At the VASP (PBEsol with hybrid band edges) level, SnS, doped with 10^18 cm⁻³ Na, grown at 700 °C with anion share 1 shows a log10 of the holes per cm³ of 19.87, an acceptor level of 0.00140 eV, a log10 of the compensating charge per cm³ of 14.64 and a supersaturation of -0.696 eV.
At the VASP (PBEsol) level, GeSi:Ga (50% Si, N_Ga = 10^17.1 cm⁻³, T_growth = 475 °C) shows a log10 of the holes per cm³ of 18.16 and a supersaturation of -0.648 eV.